Calculated properties

- film of amorphous Ti₀.₉La₀.₁O₁.₉₅ on GaN: r2SCAN with hybrid band edges (remark: a learned potential made the glass; this method failed a lab check: barrier for electrons) conduction-band edge of Ti₀.₉La₀.₁O₁.₉₅ above that of GaN 0.713 eV
- Cu(111) (Fm3̄m) on a CaBr₂(010) (Pnnm) substrate, coincidence cell 2: r2SCAN+rVV10 with HSE06 band edges (remark: this method failed a lab check: a barrier's change between two metals on one substrate) Schottky barrier height for electrons 2.84 eV, Schottky barrier height for holes 3.04 eV
- Fm-3m Pd(110) on Pnma GeSe(001), fit 3: r2SCAN+rVV10 with HSE06 band edges (remark: this method failed a lab check: a barrier's change between two metals on one substrate) Schottky barrier height for electrons 0.781 eV, Schottky barrier height for holes 0.551 eV
- La/In₂AsP(001) Schottky contact: r2SCAN with HSE06 band edges (remark: this method failed a lab check: a barrier's change between two contacts on one III–V crystal; this method failed a lab check: a barrier's change between two nitrides or other such compounds on Si or Ge) Schottky barrier height for electrons -0.447 eV, Schottky barrier height for holes 1.20 eV